1. Ti2Ge in P4/nmm: r2SCAN states at the Fermi level 0.66 per eV per atom
2. La2Rh3ZnGa4 in P-4m2, No. 115: r2SCAN states at the Fermi level 0.70 per eV per atom
3. Ca2NbNi3As4 in P-4m2, No. 115: r2SCAN states at the Fermi level 0.50 per eV per atom
4. Ta2VRu5 in Pbam, No. 55: r2SCAN states at the Fermi level 0.35 per eV per atom
5. Ba3Sr3AuIn2 in P-62m, No. 189: r2SCAN states at the Fermi level 0.52 per eV per atom
6. ScPtAg2 in I4/mmm, No. 139: r2SCAN states at the Fermi level 0.40 per eV per atom
7. Sr2Pd3InSn4 in P-4m2: r2SCAN states at the Fermi level 0.41 per eV per atom
8. YSc3In4 in Pmma, No. 51: r2SCAN states at the Fermi level 0.41 per eV per atom
9. Ba2Pd2Au in C2/m, No. 12: r2SCAN states at the Fermi level 0.29 per eV per atom
10. CaPd8Cu4 in I4/mmm: r2SCAN states at the Fermi level 0.65 per eV per atom
11. Ca12Zn6Ga in Im-3: r2SCAN states at the Fermi level 0.47 per eV per atom
12. Sr3Ir4Si4 in I-43m: r2SCAN states at the Fermi level 0.49 per eV per atom